Simulation summary

Formula; Space group; Method; Remark; Bulk over shear modulus; Longitudinal sound speed [km/s]; Transverse sound speed [km/s]; Mean sound speed [km/s]; Debye temperature [K]; Minimum lattice thermal conductivity [W/(m K)]
Sc5Au4Al; P4/mmm; r²SCAN; metallic, and in good metals electrons carry most of the heat; 2.79; 4.22; 2.08; 2.33; 258; 0.65